Computed values

crystal  system  method  remark  Arrhenius activation energy of the reaction from the adsorbed state (250 °C) [eV]  log10 of the rate constant of the reaction from the adsorbed state in s⁻¹ (250 °C)  log10 of the reverse rate constant in s⁻¹ (250 °C)
amorphous WO3 with 4.1 OH per nm² (a model of tungsten's native oxide)  reaction C2H3O2* + H2O → AcOH + OH* at a full inhibitor layer of acetic acid (bound by AcOH + OH* → C2H3O2* + H2O; 3.4 per nm²), 1.46 nm² cell, gas at 10 Pa  transition-state theory on optB88-vdW//r²SCAN+rVV10  r2SCAN+rVV10 missed its lab check on layers' densities and losses; a higher saddle may lie on the way; one patch of a glass that a learned potential made; other bonds change too  1.73  -4.0  -5.4